* aqueous species Ce(CO3)(H2O)7⁺, capped square antiprismatic, doublet, ligand bound by 2 O; ligand, in any protonation state: carbonate: ωB97M-V/SMD//B3LYP-D4 with no outer waters min. WBO(Ce–O_L) 0.42, max Ce–O(ligand) WBI 0.45, lowest Ce–OH2 Wiberg bond index 0.25, highest Wiberg bond index (WBI) between Ce and a coordinated water molecule 0.28